crystal, system, theory, distance from the Ti centre to the nearest ligand F atom [Å], maximum centre-to-ligand Ti–F distance [Å], Ti–O distance [Å], smallest angle between two Ti–F bonds at the same Ti atom [deg], max. bond angle F-Ti-F [deg], smallest angle subtended at titanium by its fluorine and oxygen neighbours [deg]
gaseous TiF4(OMe2)⁻, "doublet, anion of: (dimethyl ether)tetrafluorotitanium", ωB97X-D3(BJ), 1.874, 1.903, 2.466, 98, 133, 78